First-principles data

* hydroxylated monoclinic HfO2(001), with 7.6 bridging OH per nm², then modified (OH replaced by F: 5.7 per nm²), recoil ejection of Hf from the surface, outward normal recoil of Hf (4 Hf-O, 2 Hf-F surface bonds, depth 1.16 Å below the top atom), cell area 1.06 nm², 0 K: RPBE on r2SCAN geometries (remark: not checked against measurements) energy to remove a neutral Hf atom to infinity without relaxation 22.89 eV